Computed values

| Crystal | Case | Method | Remark | Oxygen-17 quadrupolar coupling C_Q [MHz] | Asymmetry parameter η of the electric field gradient tensor |
|---|---|---|---|---|---|
| amorphous InGaZnO4 | O atom (bonded to 3 In and 1 Ga; 2.42 Å from the defect) at interstitial H (charge -1; as H on metal; nearest metals In at 1.7 Å, Ga at 2.4 Å, In at 2.6 Å, In at 3.1 Å and In at 3.2 Å) | r²SCAN | such values missed their lab check; a learned potential made the glass; usually not the lowest form at this charge; the sign means little, as η is near 1 | 3.06 | 0.91 |